Crystal, System, Functional, Remark, "Depth of the conduction band minimum below the vacuum level, averaged over both faces [eV]", Calculated E_gap (counting any surface states) [eV]
free-standing rutile (P42/mnm) TiO2(110) slab with 6 cation layers, without adsorbed species, one-shot HSE06 on r2SCAN+rVV10 orbitals and geometries, not checked against measurements; one-shot gaps come out too wide in this compound; the k-mesh can miss a band edge, 4.34, 3.97